DFT results

ωB97M-V//ωB97X-D3(BJ) predicts that the gas-phase dissociation MoCl5(thf)⁺ → MoCl4(thf) + Cl⁺ (thf: tetrahydrofuran) (remark: not checked against measurements; far from the other functionals) has an E_diss at 0 K of 5.80 eV. r2SCAN+rVV10//rev-vdW-DF2 predicts that the elementary step CH3CCCCH2* → CH3CC* + CH2C* over the Al/Rh termination of RhAl(110) after deposition of 15.8 Al atoms per nm² (1.01 nm² cell) (remark: the same calculation in rev-vdW-DF2 missed its lab check on clean surfaces' barriers; the surface itself rearranges; the clean surface was searched harder than the layer; only an estimate, as no saddle converged) has a TS energy shift, covered minus clean surface, gas-referenced of 0.20 eV. r2SCAN predicts that B on Al's site next to Ge on Al's site in wurtzite AlN [P63mc] (charge -1, atom: N with 1 B at 1.39 Å and 2 Al at 1.84 to 1.85 Å, 1.4 Å from the defect) has a net Bader charge on N in the ground state of -2.28 e and a change in N Bader charge relative to the perfect crystal of 0.13 e. r2SCAN on r2SCAN+rVV10 geometries gives a surface N atom (bonded to H and 3 Ga; level with the adsorbate-free surface's top heavy atom) beside the adsorbed product of the step NH3 → NH2* + H* (NH3 dissociates at a bond to H) on clean GaN(10-10) slab (coverage 1.01 per nm²) (remark: the product may have lower forms) a N Bader charge (ground state) of -1.48 e and a Bader charge of N with the core hole (hole charge included) of -1.31 e.